Calculated properties

a-HfO2 slab with 6.7 surface OH per nm², reaction O-[C3H9Si]* + GaCl3 → O-GaCl2* + [C3H9Si]Cl at a full inhibitor layer of (dimethylamino)trimethylsilane (bound by SiMe3(NMe2) + H* → SiC3H9* + C2H7N; 2.5 per nm²), surface cell area 1.19 nm² | r2SCAN+rVV10 (remark: not checked against measurements; one patch of a glass that a learned potential made) | transition-state level, with the zero of energy at the separated reactants: -0.01 eV | transition-state energy relative to the adsorbed state: 1.92 eV | final-state energy with products adsorbed, relative to reactants at infinite separation: -1.48 eV | ΔE_rxn (separated reactants → separated products): -1.11 eV